crystal; space group; theory; remark; energy of mixing from Pb4SnSe2Te3 and Cd4SnSe2Te3 in the Imm2 structure [meV/atom]
Cd₅Pb₃Sn₂Se₄Te₆; C2; DFT (PBEsol); doubtful: the cell and its end members may not have kept one structure; 23.51